Simulation summary

At the PBEsol on HSE06 geometries level, a complex of a substitutional C impurity and Co at an interstitial site in c-elemental silicon (charge 0, spin 1/2, about C2v symmetry, nucleus: Si with 4 Si at 2.33 to 2.40 Å and 1 Co at 2.34 Å, 2.34 Å from the atom with the most spin, mean of 2 alike) shows a ∫(ρ↑ − ρ↓) dV over the atom's Voronoi cell of 0.032 electrons.